First-principles data

r²SCAN+D3(BJ) predicts that O in I4/mmm (P = 4 GPa) (remark: doubtful) has an average nearest-neighbour interatomic distance of 1.218 Å, a min. O–1NN distance of 1.218 Å and a maximum distance from O to its first-shell neighbors of 1.218 Å.
DFT (PBEsol) predicts that Cs2LiYI6 in Fm-3m ([110] axis strained by +2%, remaining dimensions unchanged) (remark: doubtful) has a harmonic average of the effective mass of holes over crystal directions of 0.857 m_0.